Calculated properties

a-TiO2 (4.1 OH/nm²), reaction Hf(MeCp)2Me2 → Hf(MeCp)2Me* + Me* (Hf(MeCp)2Me2 = dimethylbis(methylcyclopentadienyl)hafnium), 1.46 nm² surface unit cell
functional: rev-vdW-DF2//r²SCAN+rVV10
remark: not checked against measurements; one patch of a glass that a learned potential made; the path runs on past a lower product
E(adsorbed products) − E(separated reactants): -0.82 eV

the gas-phase dissociative electron attachment e⁻ + Pt(PMe3) → Pt⁻ + PMe3
functional: CCSD(T)//ωB97X-D3(BJ)
remark: not checked against measurements; includes a large, rough spin-orbit shift
thermochemical threshold at 0 K: 1.22 eV

bare, unpassivated NiSi(010) (space group No. 62, Pnma setting, b shortest), intact adsorbed H2O2, adsorbed at an areal density of 0.89/nm²
functional: r²SCAN on r²SCAN+rVV10 geometries
remark: the thin slab distorts; the surface is metastable, as it has a lower form; at best metastable, as a reacted form is lower
surface work function in the presence of the adsorbate: 4.82 eV

α-cristobalite SiO2(101) with 4.9 F per nm², reaction Si* + F* + SiH4(g) → SiH* + SiH3F(g) at a top Si atom (originally bonded to 3 O and 1 F), 1.63 nm² cell
functional: HSE06-D3(BJ)//r²SCAN+rVV10
remark: not checked against measurements
ligand-uptake reaction energy: 0.27 eV

Ru(Me-amd) adsorbed on Ru(10-11), Me-amd: N,N'-dimethylacetamidinate
functional: rev-vdW-DF2
remark: this method missed its lab check
formation energy referenced to solid Ru and gas-phase CH4, NH3 and H2: 3.16 eV

single H adatom on a WSe2 monolayer
functional: rev-vdW-DF2
remark: the same calculation in r2SCAN+rVV10 missed its lab check on barriers
lowest hopping diffusion barrier: 1.301 eV

gaseous BiH2(SiH3)
functional: PBE0-D3(BJ)
Bi-L bond length (L bound through H): 1.786 angstrom
Bi-L bond length (L bound through Si): 2.657 angstrom
IAO atomic charge at the Bi centre: 0.19 e
net Bader charge on the Bi center: 0.54 e

gaseous HfF(NMe2)3, name: tris(dimethylamido)fluorohafnium
functional: ωB97M-V//ωB97X-D3(BJ)
E(cation, optimized) − E(cation, neutral geometry): -0.77 eV

an adlayer of atomic C on Si-terminated hexagonal MoSi2(10-11), 1.07 nm² cell
functional: RPBE//rev-vdW-DF2
remark: not checked against measurements
average formation energy per adsorbate at a coverage of 0.9 nm⁻², relative to gas-phase CH4 and H2: 1.94 eV

Ni (Fm-3m, No. 225), foreign Au atom on the (111) crystal face, Au_ad attached to the A step, unreconstructed (557) vicinal with 12.0 Å wide terraces, step coverage 1 Au per 7.3 Å
functional: GGA-PBEsol
remark: converged only to about 0.04 eV
work-function shift Δφ with respect to the clean surface: -0.02 eV

gaseous GaMeCl, name: chloro(methyl)gallium
functional: binary-encounter-Bethe (BEB) theory on Hartree-Fock orbitals with an ωB97M-V threshold
remark: not checked against measurements
total electron-impact ionization cross section at 10 eV: 0.245 Å²
total electron-impact ionization cross section at 12 eV: 0.526 Å²
total electron-impact ionization cross section at 15 eV: 1.65 Å²
total electron-impact ionization cross section at 20 eV: 3.90 Å²
total electron-impact ionization cross section at 30 eV: 6.73 Å²
total electron-impact ionization cross section at 50 eV: 8.93 Å²

H-covered Ge(100) at 6.3 H atoms/nm², starting from the clean p(2×2) buckled-dimer surface, reaction 1/2 H2(g) → H(surface), surface unit cell of 1.28 nm²
functional: HSE06//r²SCAN+rVV10
remark: r2SCAN+rVV10 missed its lab check on metals
mean energy change of the reaction on going from zero to this coverage: -0.65 eV
average reaction energy from 4.7 per nm² to this coverage: -0.69 eV

gaseous H2CS, name: thioformaldehyde
functional: binary-encounter-Bethe (BEB) theory on Hartree-Fock orbitals with an ωB97M-V threshold
remark: not checked against measurements
peak position of the electron-impact ionization cross section: 64 eV

symmetric [001] tilt boundary Σ5(310) in fcc Au
functional: r2SCAN meta-GGA
shortest Au-Au contact: 2.73 angstrom

amorphous InGaZnO4, Ga atom (bonded to 4 O; 2.68 Å from the defect) at interstitial H (charge -1; as a hydroxyl; nearest metals Ga at 2.4 Å, Ga at 2.5 Å, Ga at 2.7 Å, In at 2.8 Å and Ga at 2.9 Å)
functional: r2SCAN meta-GGA
remark: not checked against measurements; a learned potential made the glass; it may ionize in a larger cell; metals trap two of the electrons, and in HSE06 such forms are almost never as stable as charge +1; without the cell's charged background, about 0.2 eV higher per unit of positive charge; with the core hole its sign may differ
initial-state gallium 1s core-electron binding energy minus its mean value in the film without defects: 0.12 eV
initial-state gallium 1s core-electron binding energy minus that of the same atom without the defect: 0.09 eV

gas-phase ion-pair formation e⁻ + MoCl3(NEt2) → MoCl2(NEt2)⁺ (rearranged) + Cl⁻ + e⁻
functional: r²SCAN-D4//ωB97X-D3(BJ)
remark: not checked against measurements
thermochemical threshold at 0 K: 7.37 eV

CH3C(ads) → CH3(ads) + C(ads) on Mo(111)
functional: optB88-vdW//rev-vdW-DF2
remark: not checked against measurements
energy change of the surface reaction, each species adsorbed on its own: 0.06 eV

3C-SiC (F-43m) at a substitutional N doping level of 7.6×10²⁰/cm³ (1.56% of C sites), neutral dopants arranged periodically, fixed undoped r2SCAN cell, without spin-orbit interaction
functional: r2SCAN meta-GGA
remark: the same calculation in HSE06 missed its lab check
height of the Fermi level above the valence band top: 2.120 eV
electron effective mass from the plasma frequency: 0.343 m_e
ωp (unscreened): 1.74 eV

splitting of Al(CH3)ClF* into AlClF* + CH3* on the mixed aluminum/iridium-terminated IrAl(110) surface
functional: rev-vdW-DF2
remark: this method missed its lab check; an earlier saddle may be higher
energy barrier for the surface reaction from the adsorbed initial state: 0.34 eV
Ea,app (from the gas-phase reactant): -1.72 eV

hydrogenated amorphous silicon carbon nitride (SiCN:H) with 39 at.% H (model composition Si36N22C28H54), reaction Si-CH3 + H2 → Si-H + CH4 of one molecule with one Si-CH3 bond, at one 1.85 Å bond picked for a low product, with the attacked Si bonded to 2 N and 2 C, and the leaving C to 3 H and 1 Si at angles of 108°, 110° and 114° to the bond, with the molecule beside it, before it reacts
functional: r²SCAN+rVV10
remark: the glass is a bond-switching model
Si–C distance for the scissile bond (attacked to departing atom): 1.85 angstrom
Si–H distance (attacked atom to the molecule's attacking atom): 5.66 angstrom
H(attacking)–H(transferred) distance: 0.74 angstrom
distance between the leaving-group carbon and the transferring hydrogen: 4.24 angstrom

gas-phase ligand exchange Cu(acac)2 + AlH(CH3)2 → CuH(acac) + Al(acac)(CH3)2, acac: acetylacetonate
functional: ωB97X-D3(BJ)
Cu–O interatomic distance for the bond that reacts in the first reactant: 1.92 angstrom
MBO of the reacting Cu–O bond in reactant 1: 1.16
Cu partial charge in the first reactant (Hirshfeld scheme): 0.65 e
length of the reacting Al–H bond in the second reactant: 1.59 angstrom
second-reactant Mayer bond order for the Al–H bond that undergoes reaction: 0.94
Hirshfeld charge at the Al center of the second reactant: 0.55 e

amorphous oxide with a metal composition of In:Ga:Zn = 2:1:2, O atom (neighbours Ga at 1.91 Å (which has 5 O), In at 2.04 Å (5 O), In at 2.19 Å (6 O); 3.23 Å from the defect) at an O vacancy holding one H (charge -1; as H on metal; the missing O was bonded to 3 In; nearest metals In at 2.1 Å, In at 2.1 Å, In at 2.2 Å, Ga at 3.3 Å and In at 3.3 Å)
functional: r2SCAN meta-GGA
remark: such values missed their lab check; a learned potential made the glass; metals trap two of the electrons, and in HSE06 such forms are almost never as stable as charge +1
¹⁷O quadrupole coupling constant (C_Q): 4.87 MHz
EFG tensor asymmetry: 0.82

bixbyite In2O3 (Ia-3, No. 206), In-site Bi, charge state +2, at the In site with 6 O neighbors at 2.18 Å
functional: r2SCAN meta-GGA
mean QTAIM charge q(O) of 6 atoms 2.1 Å from the centre of the defect: -1.21 e
mean QTAIM charge q(In) of 6 atoms 3.4 Å from the centre of the defect: 1.93 e
mean QTAIM charge q(In) of 3 atoms 3.9 Å from the centre of the defect: 1.94 e

Pca2₁ Hf0.5Zr0.5O2 with Gd on 12.5% and Nb on 12.5% of the cation sites, σ = 0, Hf12Zr12Gd4Nb4O64 SQS (one configuration), monodomain, direction 1 = longest axis, direction 3 = +P defined from the fluorite structure
functional: r²SCAN+rVV10
remark: not checked against measurements
piezoelectric modulus e33: -2.05 C/m²
piezoelectric modulus e31: -2.36 C/m²
piezoelectric modulus e32: -2.08 C/m²
piezoelectric modulus e15: -0.33 C/m²
piezoelectric modulus e24: 0.82 C/m²